r2SCAN ΔSCF gives silver on a lattice site in germanium-I (at the measured lattice, charge -3, atom: Ge with 1 Ag at 2.42 Å and 3 Ge at 2.43 Å, 2.4 Å from the defect) (remark: such values missed their lab check; one k-point can split like atoms by about 0.3 eV) a change in germanium 2p binding energy from its perfect-crystal value of -1.31 eV, a Ge 2p initial-state CLS vs. defect-free bulk of -1.30 eV and a final-state contribution to the Ge 2p core-level shift relative to the perfect crystal of -0.01 eV.